First-principles data

| Crystal | Space group | Case | Functional | Remark | Result | measured |
|---|---|---|---|---|---|---|
| BiCl3 | Pm-3m | - | r2SCAN | - | unit-cell edge length a 5.394 Å; volumetric mass density 3.337 g/cc; ⟨d_NN⟩ 2.697 Å; avg. distance from Cl to its 2 NNs 2.697 Å | BiCl3 (phase not stated): density 4.75 g/cm³ (298 K) |
| Ge2PBr | - | neutral Ge vacancy (V_Ge) (5-fold site) in a sheet, 32-atom simulation cell, biaxially strained in-plane by +2% | PBE | doubtful | conduction band minimum below the vacuum level 5.2 eV | - |
| rock salt barium monoxide(110) | Fm-3m, no. 225 | 9.8 Å slab | PBEsol | - | specific surface energy 0.9 J/m^2 | - |
| InAlPAs | Pm, no. 6 | Sn substitutional on As (Sn_As) (site 2 of 3), on 1 of 6 sublattice sites | LDA | - | calculated E_LUMO − E_HOMO 0.000 eV | - |
| wurtzite gallium(III) nitride | P63mc, no. 186 | neutral interstitial H (H_i), supercell of 36 atoms | PBEsol | - | max. displacement of host atoms 0.421 Å | - |
| 4H-germanium(10-10) | P63/mmc, no. 194 | 10.4 Å film with H-terminated surfaces | r2SCAN | - | ionization energy 4.5 eV | - |
| ordered Cd0.5Zn0.5O | R3m, no. 160 | - | PBEsol | - | unit-cell edge length a 3.353 Å; unit-cell parameter c 17.00 Å | - |
| MnFeNi2 | Pmmm | (110) surface, 4.2 Å film | PBE | - | magnetic moment 2.1 μB per atom | - |